Within PBEsol, strontium aluminum sulfide (SrAl4S7) [C2/c] (+2% axial strain along [010] at fixed cross-section) (remark: without LO-TO splitting) is found to have a top optical phonon of 511 cm-1. Within BLYP+D3(BJ), CaO4Br2 [Ccce] (in the unit cell of SrO4Br2) (remark: without LO-TO splitting) is found to have a top optical phonon of 669 cm-1. the V-Mn-Ga compound VMnGa [I4mm] (in the unit cell of VMnAl) was studied in HSE06 (remark: without LO-TO splitting), where its top optical phonon equals 397 cm-1. the Zr-V-W compound Zr2V2W3 [R-3m] was studied in SevenNet-0 (machine-learned potential) (remark: without LO-TO splitting), where its top optical phonon equals 245 cm-1. Within MACE-MPA-0 (machine-learned potential), the Ba-Eu-Ca-Mg compound Ba2EuCaMg2 [I4/mmm] (remark: not the ground state; without LO-TO splitting) is found to have a top optical phonon of 153 cm-1. Al2In2N2PAs [Pmm2] ((100) in-plane biaxial strain of -1%) was studied in PBEsol (remark: without LO-TO splitting), where its top optical phonon equals 614 cm-1. Ga3AlPAs3 [P3m1] ((0001) in-plane biaxial strain of -2%) was studied in r²SCAN (remark: without LO-TO splitting), where its top optical phonon equals 393 cm-1. Within r²SCAN, Hf2ZrIn3 [Cmmm] (remark: without LO-TO splitting) is found to have a top optical phonon of 196 cm-1. ordered NbGa0.5Al1.5 [R-3m] (in the unit cell of Hf2GaAl3) was studied in PBEsol (remark: without LO-TO splitting), where its top optical phonon equals 484 cm-1. PtAl4Si [P4/mmm] was studied in PET-OMat-S (machine-learned potential) (remark: without LO-TO splitting), where its top optical phonon equals 314 cm-1. Within r²SCAN, SrMg2H6 [P4/mmm] (at 4 GPa) (remark: without LO-TO splitting) is found to have a top optical phonon of 1969 cm-1. Within PBEsol, Y2Cu2GeSn [P-6m2] (on the lattice of La2Cu2GeSn) (remark: without LO-TO splitting) is found to have a top optical phonon of 208 cm-1. Within PBEsol, W2N (ditungsten nitride) [R-3m] (P = 8 GPa) (remark: without LO-TO splitting) is found to have a top optical phonon of 665 cm-1. the Pd-In-Ga-Al compound Pd4InGaAl4 [C2/m] (uniaxial strain ε = -3% along [001]) was studied in PBEsol (remark: without LO-TO splitting), where its top optical phonon equals 337 cm-1. Sr2H4SeS3 [Cm] was studied in r2SCAN+D3(BJ) (remark: without LO-TO splitting), where its top optical phonon equals 2685 cm-1. lead magnesium tin telluride (Pb2MgSnTe4) [R3m] was studied in PBEsol (remark: without LO-TO splitting), where its top optical phonon equals 197 cm-1.